Simulation summary

[DFT-r2SCAN] CeHfO₄ [Fd3̄m]: volume per atom = 12 Å³ per atom
[DFT-r2SCAN] Co₃Th [R3̄m]: shear modulus G = 40 GPa, E-modulus = 107 GPa
[DFT-r2SCAN] N₁₀OZr₁₀ [P3m1]: density ρ = 6.95 g/cm3, energy relative to competing phases = 54 meV per atom, cohesive energy of the solid = 7.13 eV per atom, Fermi-level density of states = 0.08 per eV per atom
[DFT-r2SCAN] C₃Hf₂Pb₂Ta₂ [R3̄m]: density ρ = 12.94 g/cm3, energy relative to competing phases = 134 meV per atom, cohesive energy of the solid = 6.93 eV per atom, Fermi-level density of states = 0.50 per eV per atom